DFT results

HSE06 predicts that substitutional Au on the Ti site in D019 Ti3Al (1/18 substitution) (remark: doubtful: it includes the strain energy of another functional's geometry) has a substitution energy of 0.02 eV. PET-MAD-S 1.6 (machine-learned potential) gives substitutional Se on the S site (site 3 of 3) in Cd1 Hg2 S3 (Cc) (1/18 substitution) a substitution energy of 0.02 eV. PET-OMat-S (machine-learned potential) gives Al substituting for Ga (site 2 of 3) in Sr2Pt3AuGa4 (C222) (1 in 12) a substitution energy of -0.30 eV. PBEsol predicts that substitutional Pt on the Cu site in Cu2 O1 (Pn-3m) (1/16 substitution) has a substitution energy of 0.88 eV. HSE06 gives substitutional N on the P site (next to 3 Al and 1 In) in Al3 As3 In1 P1 (P3m1) (1/6 substitution) (remark: doubtful: it includes the strain energy of another functional's geometry) a substitution energy of 1.25 eV. HSE06 gives substitutional P on the Se site in Cd1 Mg3 Se4 (P-43m) (1/16 substitution) (remark: doubtful: a missing or small moment may come from starting with too little spin, or none) a substitution energy of 3.44 eV. PBEsol predicts that substitutional Zr on the La site in Ba2 La1 O6 Ta1 (R-3) (1/4 substitution) has a substitution energy of 0.60 eV. HSE06 predicts that substitutional K on the Cs site in Br5 Cs2 I1 Zr1 (I4mm) (1/8 substitution) (remark: doubtful: it includes the strain energy of another functional's geometry) has a substitution energy of 0.44 eV. SCAN predicts that substitutional Pb on the Bi site in Bi2 Pd1 (Pa-3) (1/16 substitution) (remark: doubtful: it includes the strain energy of another functional's geometry) has a substitution energy of 0.09 eV. r²SCAN predicts that Ti substituting for Bi in BiInO3 (R3c) (1 in 8) has a substitution energy of -3.31 eV. HSE06 gives substitutional Fe on the Mo site in Mo1 V7 (R-3m) (1/4 substitution) a substitution energy of 0.83 eV. HSE06 gives substitutional Fe on the Rh site (site 2 of 2) in P2 Rh2 Sr1 (P3_221) (1/12 substitution) a substitution energy of 2.47 eV.